Calculated properties

* model 2 of the a-SiO2/a-InGaZnO4 interface with a nearby O vacancy and added Se, within non-crystalline InGaZnO4, 1.2 Å from interface no. 1: r2SCAN meta-GGA (remark: one site in one model; includes a wider rearrangement of the stack; not checked against measurements) binding energy (positive if bound) relative to a free Se atom (charge +1 before and after) 3.05 eV